CsFeVSe3 (space group P21/m) was studied in r²SCAN, where its nearest neighbours (Fe–Se) equals 2.38 Å, its nearest neighbours (V–Se) equals 2.57 Å and its nearest neighbours (Cs–Se) equals 3.52 Å.
Ca5C4S (space group Cm) was studied in r²SCAN, where its nearest neighbours (C–C) equals 1.27 Å, its nearest neighbours (Ca–C) equals 2.46 Å and its nearest neighbours (Ca–S) equals 2.75 Å.
Within r²SCAN, B12Pu (space group Fm-3m) is found to have a nearest neighbours (B–B) of 1.71 Å and a nearest neighbours (Pu–B) of 2.78 Å.
Within r²SCAN, Sr2MnCrN4 (space group Pmmn) is found to have a nearest neighbours (Cr–N) of 1.73 Å, a nearest neighbours (Mn–N) of 1.99 Å and a nearest neighbours (Sr–N) of 2.54 Å.
H5IO6 (space group P21/c) was studied in r²SCAN+rVV10, where its nearest neighbours (H–O) equals 0.99 Å and its nearest neighbours (I–O) equals 1.80 Å.
Within r²SCAN+rVV10, NiS3SnZr (space group Cmcm) is found to have a nearest neighbours (Ni–S) of 2.26 Å, a nearest neighbours (Zr–S) of 2.54 Å and a nearest neighbours (Ni–Sn) of 2.74 Å.
Within r²SCAN, Al4CaLaPd2 (space group Amm2) is found to have a nearest neighbours (Pd–Al) of 2.55 Å, a nearest neighbours (Ca–Pd) of 2.97 Å and a nearest neighbours (La–Pd) of 2.99 Å.
CsTiVF6 (space group Imma) was studied in r²SCAN+U, where its nearest neighbours (Ti–F) equals 1.96 Å, its nearest neighbours (V–F) equals 2.05 Å and its nearest neighbours (Cs–F) equals 3.06 Å.
PRu2Zn (space group Cmcm) was studied in r²SCAN, where its nearest neighbours (Ru–P) equals 2.30 Å and its nearest neighbours (Zn–P) equals 2.59 Å.
Within r²SCAN+rVV10, Bi3InPd4Sr2 (space group P-4m2) is found to have a nearest neighbours (Pd–Bi) of 2.69 Å, a nearest neighbours (Pd–In) of 2.74 Å and a nearest neighbours (Sr–Pd) of 3.54 Å.
α-Ti(HPO4)2·H2O was studied in r²SCAN+rVV10, where its nearest neighbours (H–O) equals 0.97 Å, its nearest neighbours (P–O) equals 1.52 Å and its nearest neighbours (Ti–O) equals 1.92 Å.
Within r²SCAN+rVV10, Bi3SbY4 (space group P2/c) is found to have a nearest neighbours (Y–Sb) of 3.11 Å and a nearest neighbours (Y–Bi) of 3.13 Å.
MnNi9Si2 (space group P4/mmm) was studied in r²SCAN, where its nearest neighbours (Ni–Si) equals 2.42 Å, its nearest neighbours (Ni–Ni) equals 2.44 Å and its nearest neighbours (Mn–Ni) equals 2.47 Å.
Within r²SCAN+rVV10, RbSrMgBr5 (space group C2/c) is found to have a nearest neighbours (Mg–Br) of 2.49 Å, a nearest neighbours (Sr–Br) of 2.92 Å and a nearest neighbours (Rb–Br) of 3.30 Å.
Ag4SiS4 (space group C2) was studied in r²SCAN, where its nearest neighbours (Si–S) equals 2.14 Å and its nearest neighbours (Ag–S) equals 2.50 Å.
AgAlSc4 (space group C2/m) was studied in r²SCAN, where its nearest neighbours (Sc–Ag) equals 2.95 Å and its nearest neighbours (Sc–Al) equals 2.95 Å.
Within r²SCAN+U, Mn3NiO8Zn2 (space group C2/m) is found to have a nearest neighbours (Mn–O) of 1.90 Å, a nearest neighbours (Zn–O) of 1.94 Å and a nearest neighbours (Ni–O) of 2.04 Å.
Pt4Rh7Ru (space group P-3m1) was studied in r²SCAN, where its nearest neighbours (Rh–Rh) equals 2.64 Å, its nearest neighbours (Ru–Rh) equals 2.64 Å and its nearest neighbours (Pt–Pt) equals 2.72 Å.
Ba2GeIn (space group P21/m) was studied in r²SCAN, where its nearest neighbours (In–Ge) equals 2.86 Å and its nearest neighbours (Ba–Ge) equals 3.49 Å.
Within r²SCAN, O4PbSn (space group Cmmm) is found to have a nearest neighbours (Sn–O) of 2.05 Å and a nearest neighbours (Pb–O) of 2.15 Å.
Within r²SCAN, Pb2PtF8 (space group C2/m) is found to have a nearest neighbours (Pt–F) of 1.94 Å and a nearest neighbours (Pb–F) of 2.35 Å.
Within r²SCAN, Al5Pd4Sr2 (space group Pnma) is found to have a nearest neighbours (Pd–Al) of 2.47 Å and a nearest neighbours (Sr–Pd) of 2.97 Å.
La3Cu4Ge2 (space group C2/m) was studied in r²SCAN, where its nearest neighbours (Cu–Ge) equals 2.49 Å, its nearest neighbours (Cu–Cu) equals 2.51 Å and its nearest neighbours (La–Cu) equals 3.17 Å.
MgPd2Te (space group P4/mmm) was studied in r²SCAN, where its nearest neighbours (Mg–Pd) equals 2.88 Å and its nearest neighbours (Pd–Te) equals 2.88 Å.
Within r²SCAN, In2Rh3Zr (space group P4/mmm) is found to have a nearest neighbours (Rh–In) of 2.79 Å and a nearest neighbours (Zr–Rh) of 2.79 Å.
Sc6GeSe2S3 (space group C2/m) was studied in r²SCAN, where its nearest neighbours (Sc–S) equals 2.60 Å, its nearest neighbours (Sc–Ge) equals 2.65 Å and its nearest neighbours (Sc–Se) equals 2.75 Å.
Ir5Al6 (space group Immm) was studied in r²SCAN, where its nearest neighbours (Ir–Al) equals 2.54 Å.
H8N8NaO12Rh (space group Fm-3) was studied in r²SCAN, where its nearest neighbours (N–H) equals 1.02 Å, its nearest neighbours (N–O) equals 1.24 Å, its nearest neighbours (Rh–N) equals 2.06 Å and its nearest neighbours (Na–O) equals 2.79 Å.
Within r²SCAN+rVV10, BaSe2 (space group C2/m) is found to have a nearest neighbours (Se–Se) of 2.44 Å and a nearest neighbours (Ba–Se) of 3.27 Å.
C4H2CuN2O2 (space group C2/c) was studied in r²SCAN+rVV10, where its nearest neighbours (C–H) equals 1.08 Å, its nearest neighbours (C–O) equals 1.23 Å, its nearest neighbours (N–N) equals 1.33 Å, its nearest neighbours (C–N) equals 1.35 Å and its nearest neighbours (Cu–N) equals 1.92 Å.
Within r²SCAN, Co2YZr (space group Amm2) is found to have a nearest neighbours (Co–Co) of 2.31 Å, a nearest neighbours (Zr–Co) of 2.68 Å and a nearest neighbours (Y–Co) of 2.82 Å.
Br8Li2NpSr (space group P-1) was studied in r²SCAN+rVV10, where its nearest neighbours (Li–Br) equals 2.49 Å, its nearest neighbours (Np–Br) equals 2.73 Å and its nearest neighbours (Sr–Br) equals 2.99 Å.